First-principles data

DFT-PBE predicts that HfNbC2 (11-20) (space group R-3m, #166) (4.8 Å slab) has a surface energy of 3.43 J m⁻².
DFT-r2SCAN gives the neutral point defect V_Pb (site 1 of 3) in Pb3GeSi3C5 (space group P3m1, #156) (36-atom cell, μi = μi(pure element)) (remark: doubtful: it includes the strain energy of another functional's geometry) an E_form of 4.24 eV.
SevenNet-0 (machine-learned potential) gives ScB2N3 (space group C2/m) a ΔHf of -1.24 eV atom⁻¹.
DFT-r2SCAN gives the point defect F_O in ordered Mg0.5Zn0.5O (space group R-3m, #166) (substituted fraction x = 1/14) a substitution energy E_sub of 1.49 eV.